{"formula": "MgAl2Se4", "sg": "I-42m", "case": "Br substituting for Se, 1 in 20", "xc": "LDA", "remark": "doubtful: it includes the strain energy of another functional's geometry", "ΔE_sub [eV]": 1.1}
{"formula": "ordered In0.25Ga0.75Te0.25Se0.75", "sg": "P3m1", "case": "I replacing Se (site 2 of 3), 1/12 substitution", "xc": "SevenNet-l3i5+D3(BJ) (machine-learned potential)", "ΔE_sub [eV]": 0.2}
{"formula": "H3Pu", "sg": "P6_3/mmc", "case": "Hf replacing Pu, 1/6 substitution", "xc": "MS1", "remark": "not the ground state; doubtful: it includes the strain energy of another functional's geometry", "ΔE_sub [eV]": 0.0}
{"formula": "cubic CaO3Si perovskite", "sg": "Pm-3m", "case": "Rh replacing Ca, 1/8 substitution", "xc": "r2SCAN", "ΔE_sub [eV]": 8.8}
{"formula": "A15 Mo3Si", "case": "Re replacing Si, 1/8 substitution", "xc": "r2SCAN", "ΔE_sub [eV]": 2.2}
{"formula": "In2Pt3", "sg": "P6_3/mmc", "case": "Ga replacing In (site 2 of 3), 1/16 substitution", "xc": "r2SCAN", "ΔE_sub [eV]": 0.0}
{"formula": "pyrochlore Ca2O7Sb2", "case": "Bi replacing Sb, 1/8 substitution", "xc": "LDA", "remark": "doubtful: it includes the strain energy of another functional's geometry", "ΔE_sub [eV]": 2.4}
{"formula": "Pd2SbSn4", "sg": "R-3m", "case": "Ag replacing Pd, 1/8 substitution", "xc": "PBEsol", "ΔE_sub [eV]": 1.2}
{"formula": "Nb2WCN2", "sg": "P-6m2", "case": "P substituting for N, 1 in 8", "xc": "optB88-vdW", "remark": "doubtful: it includes the strain energy of another functional's geometry", "ΔE_sub [eV]": 2.8}
{"formula": "MnP2Ti6", "sg": "P31m", "case": "vanadium replacing Ti (12-fold site), 1/18 substitution", "xc": "r2SCAN", "ΔE_sub [eV]": 0.0}
{"formula": "Z-phase CrNNb", "case": "Cu replacing Cr, 1/8 substitution", "xc": "r²SCAN+rVV10", "ΔE_sub [eV]": 1.5}
{"formula": "HfMgZn2", "sg": "Fm-3m", "case": "Ga replacing Zn, 1/16 substitution", "xc": "PET-OMAD-S (machine-learned potential)", "ΔE_sub [eV]": -0.1}